First-principles data

| Crystal | System | Method | Remark | Result |
|---|---|---|---|---|
| amorphous InGaZnO₄ with 6.9 OH/nm² | inhibitor layer of (dimethylamino)trimethylsilane (bound by SiMe3(NMe2) + H* → SiC3H9* + C2H7N), simulation cell cross-section 1.16 nm² | HSE06-D3(BJ)//r²SCAN+rVV10 | r2SCAN+rVV10 missed its lab check on layers' densities and losses; one patch of a glass that a learned potential made; the slab has a lower form | differential adsorption reaction energy per molecule, 0 → 0.9 molecules/nm² (negative = exothermic) -1.12 eV; differential adsorption reaction energy per molecule, 0.9 → 1.7 molecules/nm² (negative = exothermic) -1.06 eV; differential adsorption reaction energy per molecule, 1.7 → 2.6 molecules/nm² (negative = exothermic) -1.09 eV; differential adsorption reaction energy per molecule, 2.6 → 3.4 molecules/nm² (negative = exothermic) -0.62 eV; differential adsorption reaction energy per molecule, 3.4 → 4.3 molecules/nm² (negative = exothermic) 0.69 eV |
| a-Si₃N₄ surface bearing 4.3 NH₂ groups and 4.3 NH groups per nm² | inhibitor layer of 1-octanethiol (bound by OctSH + NH2* → C8H17S* + NH3), simulation cell cross-section 1.16 nm² | ωB97M-V//r²SCAN+rVV10 | r2SCAN+rVV10 missed its lab check on layers' densities and losses; one patch of a glass that a learned potential made; the slab has a lower form; this layer may not form | differential adsorption reaction energy per molecule, 0 → 0.9 molecules/nm² (negative = exothermic) -0.79 eV; differential adsorption reaction energy per molecule, 0.9 → 1.7 molecules/nm² (negative = exothermic) -0.79 eV; differential adsorption reaction energy per molecule, 1.7 → 2.6 molecules/nm² (negative = exothermic) -0.50 eV; differential adsorption reaction energy per molecule, 2.6 → 3.4 molecules/nm² (negative = exothermic) -0.29 eV; differential adsorption reaction energy per molecule, 3.4 → 4.3 molecules/nm² (negative = exothermic) 0.00 eV |
| bare Cu(111) substrate | ordered monolayer of the phosphonic acid C11H23O3P (R-PO(OH)2 → RPO3H* + ½ H2, R = undec-10-enyl) | rev-vdW-DF2 | not checked against measurements; a small difference, which magnifies errors | grafting energy per additional molecule between grafting densities of 3.64 and 4.55 nm⁻² (negative = favourable) -2.2 eV; grafting energy per additional molecule between grafting densities of 4.55 and 5.21 nm⁻² (negative = favourable) -1.9 eV |
| amorphous SiO₂ with a methylated surface, used as a model of SiOCH, having 2.8 Si-CH₃ and 1.4 OH per square nanometer | inhibitor layer of tris(dimethylamino)(methyl)silane (bound by SiMe(NMe2)3 + H* → SiC5H15N2* + C2H7N), simulation cell cross-section 1.45 nm² | HSE06-D3(BJ)//r²SCAN+rVV10 | r2SCAN+rVV10 missed its lab check on layers' densities and losses; another form might fill its gaps; one patch of a glass that a learned potential made; the slab may have a lower form | differential adsorption reaction energy per molecule, 0 → 0.7 molecules/nm² (negative = exothermic) -1.29 eV; differential adsorption reaction energy per molecule, 0.7 → 1.4 molecules/nm² (negative = exothermic) 0.17 eV |
| bare wurtzite ZnO(10-10) | ordered monolayer of the phosphonic acid C18H39O3P (R-PO(OH)2 → RPO3H* + H*, R = octadecyl, H* on a surface anion) | optB88-vdW on rev-vdW-DF2 geometries | not checked against measurements; a small difference, which magnifies errors; at one density or more, protons moved, so the layer isn't quite the equation's product | grafting energy per additional molecule between grafting densities of 2.39 and 2.98 nm⁻² (negative = favourable) -5.2 eV |
| bare α-Al2O3(0001) | ordered monolayer of the phosphonic acid C10H6F17O3P (R-PO(OH)2 → RPO3H* + H*, R = 1H,1H,2H,2H-perfluorodecyl, H* on a surface anion) | r²SCAN+rVV10 on rev-vdW-DF2 geometries | not checked against measurements; a small difference, which magnifies errors; at one density or more, protons moved, so the layer isn't quite the equation's product; at one density or more, includes a rearrangement of the surface | grafting energy per additional molecule between grafting densities of 2.04 and 2.56 nm⁻² (negative = favourable) -6.7 eV; grafting energy per additional molecule between grafting densities of 2.56 and 3.41 nm⁻² (negative = favourable) -2.3 eV |
| bare monoclinic HfO₂(1̄11) substrate | ordered monolayer of the thiol C6H5F9S (R-SH → RS* + H*, R = 1H,1H,2H,2H-perfluorohexyl, H* on a surface anion) | optB88-vdW on rev-vdW-DF2 geometries | not checked against measurements; a small difference, which magnifies errors; at one density or more, protons moved, so the layer isn't quite the equation's product | grafting energy per additional molecule between grafting densities of 2.29 and 3.44 nm⁻² (negative = favourable) -1.5 eV |
| clean anatase TiO₂(101) surface | ordered monolayer of the phosphonic acid C12H27O3P (R-PO(OH)2 → RPO3H* + H*, R = dodecyl, H* on a surface anion) | rev-vdW-DF2 | not checked against measurements; a small difference, which magnifies errors; at one density or more, protons moved, so the layer isn't quite the equation's product | grafting energy per additional molecule between grafting densities of 3.45 and 5.17 nm⁻² (negative = favourable) -2.3 eV |
| Si(111), with one H on each top Si atom | ordered monolayer of the alkene C6H12 (Si-H* + R-CH=CH2 → Si-CH2CH2R*, R = butyl) | BEEF-vdW on rev-vdW-DF2 geometries | not checked against measurements; a small difference, which magnifies errors | grafting energy per additional molecule between grafting densities of 3.13 and 3.91 nm⁻² (negative = favourable) -1.2 eV; grafting energy per additional molecule between grafting densities of 3.91 and 5.21 nm⁻² (negative = favourable) 0.5 eV |
| bare Ag(111) substrate | ordered monolayer of the carboxylic acid C5H10O2 (R-COOH → RCOO* + ½ H2, R = butyl) | rev-vdW-DF2 | not checked against measurements; a small difference, which magnifies errors | grafting energy per additional molecule between grafting densities of 3.97 and 4.63 nm⁻² (negative = favourable) 0.1 eV; grafting energy per additional molecule between grafting densities of 4.63 and 5.56 nm⁻² (negative = favourable) -0.9 eV |
| bare Mo(110) substrate | ordered monolayer of the carboxylic acid C5H10O2 (R-COOH → RCOO* + ½ H2, R = butyl) | r²SCAN+rVV10 on rev-vdW-DF2 geometries | not checked against measurements; a small difference, which magnifies errors; at one density or more, a carboxylate has bent over, and binds through its carbon too | grafting energy per additional molecule between grafting densities of 3.58 and 4.09 nm⁻² (negative = favourable) -2.1 eV; grafting energy per additional molecule between grafting densities of 4.09 and 4.77 nm⁻² (negative = favourable) -2.7 eV |
| bare Ru(0001) | ordered monolayer of the carboxylic acid C13H26O2 (R-COOH → RCOO* + ½ H2, R = dodecyl) | optB88-vdW on rev-vdW-DF2 geometries | not checked against measurements; a small difference, which magnifies errors | grafting energy per additional molecule between grafting densities of 3.97 and 4.54 nm⁻² (negative = favourable) -3.5 eV; grafting energy per additional molecule between grafting densities of 4.54 and 5.29 nm⁻² (negative = favourable) -1.8 eV |